DFT results

Q: What does r²SCAN+rVV10 give for a loss peak (mostly the C-O stretch of CO bonded to Ru) in the infrared difference spectrum (after less before, reacting groups only, field normal to the surface, 20 cm-1 line width) of the step O-Ru(C5H5)(CO)2* + H2O → O-Ru(OH)(CO)2* + CpH (earlier: RuCpEt(CO)2 binds at O-H and loses Et as C2H6) on α-cristobalite SiO2(101) surface with 4.9 single silanol groups per nm² (1.6 nm² supercell) (remark: such values missed their lab check in r2SCAN+rVV10; the product may have lower forms)?
A: The harmonic wavenumber is 2035 1/cm.

Task: estimate the DFT (r2SCAN) result for a pair made of P-site N and In-site Be (N(P)–Be(In)) in zinc-blende InP (charge +2, Cs symmetry, further mode above the host's phonon bands: the 2nd highest of 4, largest on a P with 4 In as neighbours).
Answer: harmonic wavenumber 357 1/cm

Q: What does rev-vdW-DF2 give for the band of the antisymmetric Hf-O stretch of O bonded to two Hf (mixed with the antisymmetric Hf-O stretch of O bonded to three Hf; one mode per cell) at the reacting site after the step O-H* + O-Hf(OH)3* → (O)2Hf(OH)2* + H2O (earlier: HfCl4 binds at O-H and loses Cl as HCl, then H2O replaces the grafted group's Cl with OH, releasing HCl (three times)) on hydroxylated m-HfO2(-111) with 2.3 terminal and 2.3 bridging OH groups per nm² (1.3 nm² supercell) (remark: such values missed their lab check in r2SCAN+rVV10; the product may have lower forms; less sure, as it couples to atoms that were held)?
A: The harmonic wavenumber is 704 1/cm.

Q: What does DFT (PBEsol) give for the band of the Ir-O stretch of O bonded to Ir and Mo (mixed with the Mo-Cl stretch of Cl bonded to Ir and Mo; one mode per cell) at the reacting site after the step MoO2Cl2 → MoOCl2* + O* on Ir(111) (clean) (1.0 nm² supercell) (remark: such values missed their lab check in r2SCAN+rVV10; the product may have lower forms)?
A: The harmonic wavenumber is 334 1/cm.

Task: estimate the r²SCAN+rVV10 result for the band of the symmetric Ge-H stretch of GeH3 bonded to Si (one mode per cell) at the reacting site after the step Ge2H6(g) → GeH3* + GeH3* (at the two atoms of one dimer (bare Si and bare Ge)) on Si(001)-(2×1) surface terminated with hydrogen except at the reaction site (2.4 nm² supercell) (remark: the product may have lower forms).
Answer: harmonic wavenumber 2117 1/cm, anharmonic wavenumber estimated from a Morse potential 2039 1/cm and harmonic vibrational frequency upon H-to-D isotopic substitution 1500 1/cm

Task: estimate the r²SCAN+rVV10 result for the band of the W-O stretch of O bonded to Ga and W (mixed with the Ga-O stretch of O bonded to Ga and W; one mode per cell) at the reacting site after the step O-WF5* + H2O → O-WF4(OH)* + HF (earlier: WF6 binds at O-H and loses F as HF) on amorphous InGaZnO4 with a surface OH density of 6.9 nm⁻² (1.2 nm² supercell) (remark: such values missed their lab check in r2SCAN+rVV10; one small patch, and a learned potential made the glass; the product may have lower forms).
Answer: harmonic wavenumber 859 1/cm and harmonic vibrational frequency upon H-to-D isotopic substitution 864 1/cm

Q: What does DFT (r2SCAN) give for a pair made of Be at an interstitial site and Ga-site Fe (Be(i)–Fe(Ga)) in α-GaN (charge +2, Cs symmetry, local vibrational mode: the 4th highest of 5, in a phonon gap) (remark: its lab check passed, but had no case like this)?
A: The harmonic wavenumber is 456 1/cm.

Q: What does rev-vdW-DF2 give for the band of the antisymmetric N-C stretch of CH3 bonded to N (one mode per cell) at the reacting site after the step N-H* + SiMe2(NMe2)2 → N-SiMe2(NMe2)* + HNMe2 on β-Si3N4(0001) with 6.0 NH2/nm² and 6.0 NH/nm² (1.5 nm² supercell) (remark: such values missed their lab check in r2SCAN+rVV10; the product may have lower forms)?
A: The harmonic wavenumber is 1161 1/cm.

Task: estimate the PBEsol at r²SCAN's lattice result for a pair made of H at an interstitial site and H at an interstitial site (H(i)–H(i)) in rhombohedral perovskite LaAlO3 (charge 0, Ci symmetry, local vibrational mode: the 3rd highest of 5, mainly a rattling of the whole H2 molecule).
Answer: harmonic wavenumber 1381 1/cm

Task: estimate the RPBE at r²SCAN's lattice result for a pair made of O-site N and Zn-site Ga (N(O)–Ga(Zn)) in wurtzite ZnO (charge 0, Cs symmetry, local vibrational mode: the highest of 4, mainly a stretch of Ga-N) (remark: its lab check passed, but had no case like this).
Answer: harmonic wavenumber 724 1/cm

Q: What does DFT (PBEsol) give for the band of the rock of CH3 bonded to Si (the 3rd highest in wavenumber of 3 such; one mode per cell) at the reacting site after the step O-H* + SiMe3(NMe2) → O-SiMe3* + HNMe2 on GaAs(110), with one OH on each top Ga and one H on each top As (1.4 nm² cell) (remark: the product may have lower forms)?
A: The harmonic wavenumber is 645 1/cm.

Task: estimate the rev-vdW-DF2 result for the band of the skeletal bend at C bonded to three C and Ru (the 2nd highest in wavenumber of 3 such; 2 modes per cell) at the reacting site after the step Ru(dmbd)(CO)3 → Ru(dmbd)(CO)2* + CO* (dmbd = 2,3-dimethylbutadiene) on bare Mo(110) (1.1 nm² cell) (remark: such values missed their lab check in r2SCAN+rVV10; the product may have lower forms).
Answer: intensity-weighted harmonic frequency ΣI_iω_i/ΣI_i 482 1/cm

Q: What does HSE06 at r²SCAN's lattice give for Li on Zn's site in zinc-blende ZnSe (space group F-43m) (charge -1, Td symmetry, local vibrational mode: the only one, 3-fold degenerate)?
A: The ω_harm (64-site cell, 1 k-point) is 388 1/cm.

Q: What does rev-vdW-DF2 give for the band of the bend of SH bonded to three Zn (the higher in wavenumber of 2 such; one mode per cell) at the reacting site before the step S-H* + HfCl4 → S-HfCl3* + HCl on H2S-covered zinc-blende ZnS(110) (one molecule per topmost Zn, degree of dissociation into SH and H equal to 1/3) (1.2 nm² supercell)?
A: The harmonic wavenumber is 597 1/cm.

Q: What does hybrid DFT (HSE06) give for a pair made of a single vacancy and C at a substitutional site (V(Ge)–C(Ge)) in diamond-cubic Ge (at the measured lattice, charge -3, C3v symmetry, local vibrational mode: the only one, 2-fold degenerate)?
A: The ω_harm (64-site cell, 1 k-point) is 638 1/cm.

Q: What does rev-vdW-DF2 give for the band of the rock of CH3 bonded to C (mixed with the twist of CH2 bonded to C and Zn; wag of CH2 bonded to C and Zn; the lower in wavenumber of 2 such; 2 modes per cell) at the reacting site after the step O-SiMe3* + ZnEt2 → O-ZnEt* + SiMe3Et (earlier: SiMe3(NMe2) binds at O-H and loses NMe2 as HNMe2) on hydroxylated α-Al2O3(0001), with 15.3 bridging OH per nm² (1.4 nm² cell) (remark: such values missed their lab check in r2SCAN+rVV10; the product may have lower forms)?
A: The intensity-weighted harmonic frequency ΣI_iω_i/ΣI_i is 915 1/cm.

Q: What does PBEsol at r²SCAN's lattice give for a pair made of Y-site Si and O-site F (Si(Y)–F(O)) in cubic Y2O3 (space group Ia-3) (charge 0, C1 symmetry, local vibrational mode: the 2nd highest of 3) (remark: its lab check passed, but had no case like this)?
A: The harmonic wavenumber is 720 1/cm.

Q: What does PBEsol at r²SCAN's lattice give for a pair made of a N self-interstitial and Al-site B (N(i)–B(Al)) in 2H-AlN (charge +2, Cs symmetry, local vibrational mode: the 2nd highest of 5)?
A: The harmonic wavenumber is 1143 1/cm.

Q: What does DFT (r2SCAN) give for a pair made of O at an interstitial site and Si-site Be (O(i)–Be(Si)) in 4H-SiC (space group P6_3mc) (4H polytype, charge -1, Cs symmetry, local vibrational mode: the 3rd highest of 4, in a phonon gap) (remark: its lab check passed, but had no case like this)?
A: The harmonic wavenumber is 710 1/cm and the harmonic wavenumber after ¹⁶O → ¹⁸O isotopic substitution of the defect's oxygen is 708 1/cm.

Task: estimate the r²SCAN+rVV10 result for the band of the antisymmetric C-H stretch of CH3 bonded to two Rh (one mode per cell) at the reacting site after the step OMe* → O* + CH3* (earlier: OMe is adsorbed alone) on Rh(111) (clean) (1.0 nm² supercell) (remark: such values missed their lab check in r2SCAN+rVV10; the product may have lower forms).
Answer: harmonic wavenumber 3083 1/cm, anharmonic wavenumber estimated from a Morse potential 2949 1/cm and harmonic vibrational frequency upon H-to-D isotopic substitution 2286 1/cm

Task: estimate the rev-vdW-DF2 result for the band of the bend of SiH bonded to two Ge and Si (2 modes per cell) at the reacting site after the step PH3(g) → PH2* + H* (at the two atoms of one dimer (bare Si and bare Si)) on clean Si0.25Ge0.75(001)-2×1 (2.5 nm² cell) (remark: the product may have lower forms).
Answer: intensity-weighted harmonic frequency ΣI_iω_i/ΣI_i 578 1/cm

Q: What does r²SCAN+rVV10 give for the band of the C-H stretch of CH bonded to two C and Ru (4 modes per cell) at the reacting site before the step C5H5* → C5H4* + H* (earlier: Cp is adsorbed alone) on Ru(0001) (clean) (1.0 nm² supercell) (remark: such values missed their lab check in r2SCAN+rVV10)?
A: The intensity-weighted harmonic frequency ΣI_iω_i/ΣI_i is 3158 1/cm, the anharmonic wavenumber estimated from a Morse potential is 3028 1/cm and the harmonic vibrational frequency upon H-to-D isotopic substitution is 2335 1/cm.

Task: estimate the RPBE at r²SCAN's lattice result for a pair made of H at an interstitial site and a Ge vacancy (H(i)–V(Ge)) in hexagonal GeO2 (charge -3, C1 symmetry, local vibrational mode: the 2nd highest of 3, a bend or wag of H across its bond to O).
Answer: ω_harm (72-site cell, 1 k-point) 1294 1/cm

Task: estimate the RPBE at r²SCAN's lattice result for a pair made of a Te vacancy and Te-site N (V(Te)–N(Te)) in cubic ZnTe (charge +1, Cs symmetry, local vibrational mode: the highest of 6 found about its light atoms, mainly a stretch of Zn-N) (remark: the structure may be metastable in r2SCAN; further local modes may be missing).
Answer: ω_harm (64-site cell, 1 k-point) 556 1/cm

Q: What does DFT (r2SCAN) give for O on C's site next to Sn on C's site in C (space group Fd-3m) (charge -1, C1 symmetry, local vibrational mode: the only one, mainly a stretch of C-O)?
A: The harmonic wavenumber is 1505 1/cm, the harmonic wavenumber after ¹⁶O → ¹⁸O isotopic substitution of the defect's oxygen is 1472 1/cm and the harmonic wavenumber for ¹²C → ¹³C isotopic substitution at a site 1.29 Å from the O atom of the defect is 1477 1/cm.